Zr4IrCu (space group Cmmm) by r²SCAN (remark: metallic, and in good metals electrons carry most of the heat) → Pugh's ratio B/G 2.46, vl 4.88 km/s, S-wave velocity VS 2.51 km/s, Debye-averaged speed of sound 2.81 km/s, Debye characteristic temperature 312 K, minimum lattice thermal conductivity κ_min 0.76 W/(m·K)
Sr2Pt4Zn3Ga (space group P-4m2, #115) by r²SCAN (remark: metallic, and in good metals electrons carry most of the heat) → Pugh's ratio B/G 3.80, vl 3.63 km/s, S-wave velocity VS 1.60 km/s, Debye-averaged speed of sound 1.81 km/s, Debye characteristic temperature 200 K, minimum lattice thermal conductivity κ_min 0.53 W/(m·K)